DFT results

Sc₂CoAl₄Ge₂ in I4/mmm, (100) face, 8.0 Å thin film | r²SCAN | surface energy 1.5 J/m²
zircon-type BiVO₄, (100) face, 11.0 Å thin film | HSE | calculated smallest direct gap 3.855 eV
Ca₂AuGe₂ in C2/m | PET-MAD-S 1.6 (machine-learned potential) | lowest optical phonon at the zone centre (negative if imaginary) 50.00 cm⁻¹
Nb₃S₄ in P6₃/m, vanadium replacing Nb, 1 out of 12 | GGA-PBEsol | substitution energy 0.4 eV
La3IrPt in C2/m, Fe substituting for Pt, 1 in 6 | r²SCAN | density of states within about 0.4 eV of the Fermi level 0.703 states/eV per atom
Y2Ni2Sn in P4/mbm | SevenNet-l3i5 (machine-learned potential) | energy of formation -0.6 eV per atom
LaRuSbO₆ in P312, (11-20) face, 7.9 Å thin film | N12 | ionization potential 5.1 eV
SrLaFeSnO6 in Pc, Zn substituting for Fe, 1 in 4 | EV93 (remark: not the ground state) | calculated widest gap near the Fermi level 0.562 eV | calculated gap between filled and empty levels 0.000 eV
CsMnF₄ in P4/n, Zn replacing Mn (Zn_Mn), 1 out of 4 | r2SCAN+rVV10 | substitution energy 1.9 eV
MgZr₂In in I4/mmm, (100) face, 4.4 Å thin film | r²SCAN | work function 3.5 eV
wolframite-type GaTaO₄, Na replacing Ta (Na_Ta), 1 out of 8 | mBEEF (remark: doubtful: it includes the strain energy of another functional's geometry) | substitution energy 12.2 eV
BaCu₂Si in R-3m, Li replacing Cu (Li_Cu), 1 out of 16 | r2SCAN+rVV10 | substitution energy 0.0 eV